DFT results

DFT (PBEsol) gives Mg2Sn2STe3 (space group #47) (biaxially strained by +1.5% in the (001) plane) a first-shell S bond distance (max.) of 3.085 Å and a relative change in the (001) interplanar spacing of -1.028 %.

rev-vdW-DF2 predicts that Ge2SSe (space group #31) has a first-shell S bond distance (max.) of 2.494 Å.

rev-vdW-DF2 predicts that HfPtS2Te2 (space group #6) (biaxially strained by -1% in the (001) plane) has a first-shell S bond distance (max.) of 2.612 Å and a relative change in the (001) interplanar spacing of 1.095 %.

r2SCAN+D3(BJ) gives BiSbS3 (space group #71) a first-shell S bond distance (max.) of 2.831 Å.

PBE+D3(BJ) gives W2S3Te (space group #44) (biaxially strained by -0.8% in the (010) plane) a first-shell S bond distance (max.) of 2.419 Å and a relative change in the (010) interplanar spacing of 0.305 %.

r2SCAN+D3(BJ) predicts that TaW3S8 (space group #25) (biaxially strained by -3% in the (010) plane) has a first-shell S bond distance (max.) of 2.426 Å and a relative change in the (010) interplanar spacing of 0.943 %.

DFT (PBEsol) predicts that TiSn3S6Se2 (space group Cm) (+1.2% biaxial strain in the (001) plane) has a first-shell S bond distance (max.) of 2.655 Å and a relative change in the (001) interplanar spacing of -0.605 %.

PBE+D3(BJ) predicts that Sn2SSe3 (space group #6) (+2.4% axial strain in the [001] direction) has a first-shell S bond distance (max.) of 2.645 Å and a mean transverse strain ε_trans of -0.784 %.

DFT (PBE) gives Cd7SSe2Te4 (space group #8) (biaxially strained by -0.8% in the (001) plane) a first-shell S bond distance (max.) of 2.640 Å and a relative change in the (001) interplanar spacing of 1.043 %.

DFT (PBE) predicts that InS (space group Pnnm) (+2.4% biaxial strain in the (100) plane) has a first-shell S bond distance (max.) of 2.599 Å and a relative change in the (100) interplanar spacing of -4.951 %.

PBE+D3(BJ) gives W2Mo2S7Se (space group Cm) (-2.4% biaxial strain in the (100) plane) a first-shell S bond distance (max.) of 2.397 Å and a relative change in the (100) interplanar spacing of 0.854 %.

DFT (r2SCAN) predicts that CdAlS2Cl (space group #10) (under 4.5 GPa) has a first-shell S bond distance (max.) of 2.491 Å and a ΔV/V0 of -8.010 %.